First-principles data

With rev-vdW-DF2, we obtain for Cu2 Sb2 Sr1 (space group P4/nmm) (biaxial ε∥ = +1%, (001) plane) a density of states within about 0.2 eV of the Fermi energy of 0.330 states/eV per atom, an energy difference ΔE with respect to the unstrained lattice of 1.327 meV/atom and a half-trace of the in-plane stress tensor (compression negative) of 0.813 GPa.
Calculations on B2 YZn (space group Pm-3m) (+1% biaxial strain in the (111) plane) with DFT-r2SCAN yield a density of states within about 0.2 eV of the Fermi energy of 0.910 states/eV per atom, an average Fermi velocity of 3.836 10⁵ m/s, an energy difference ΔE with respect to the unstrained lattice of 1.992 meV/atom and a half-trace of the in-plane stress tensor (compression negative) of 1.417 GPa.
With DFT (LDA), we obtain for SnCdS2 (space group P4mm) (remark: doubtful) a density of states within about 0.2 eV of the Fermi energy of 0.148 states/eV per atom.
With LDA (VWN), we obtain for S6 Sn1 Ta1 Ti1 (space group P3m1) (biaxial ε∥ = +2%, (0001) plane) a density of states within about 0.2 eV of the Fermi energy of 0.333 states/eV per atom.
Calculations on Cu1 Ir3 Ni2 (space group P3m1) with RPBE yield a density of states within about 0.2 eV of the Fermi energy of 1.327 states/eV per atom, an electron spin polarization in an energy window around EF of -22.20 % and a highest spin moment of any atom of 0.804 Bohr magnetons.
With revPBE, we obtain for Cd2BiAsSe6 (space group P31m) (on the lattice of Cd2BiAsTe6) a density of states within about 0.2 eV of the Fermi energy of 1.027 states/eV per atom.
Calculations on Au1 Cu1 In8 (space group C222) ((001) plane strained biaxially by -4.5%, remaining dimensions unchanged) with DFT-PBEsol (remark: doubtful) yield a density of states within about 0.2 eV of the Fermi energy of 0.350 states/eV per atom and an energy difference ΔE with respect to the unstrained lattice of 48.41 meV/atom.
Calculations on AuCuSn2 (space group Pnnm) (+3% biaxial strain in the (100) plane) with PBE+D3(BJ) yield a density of states within about 0.2 eV of the Fermi energy of 0.352 states/eV per atom, an energy difference ΔE with respect to the unstrained lattice of 18.49 meV/atom and a half-trace of the in-plane stress tensor (compression negative) of 4.438 GPa.